Au diffusion along the Si-terminated 3C-SiC(111)/Cu(111) coincidence interface, near-coincidence 13:9 cell, rotated through 13.9°, SiC layer under -1.4% and -1.4% in-plane strain by RPBE (remark: the same calculation in r2SCAN missed its lab check; an idealized interface) -> E(substitutional Au) − E(most stable Au state there) 0.00 eV, substitutional gold–copper vacancy pair energy relative to the most stable gold state there 0.81 eV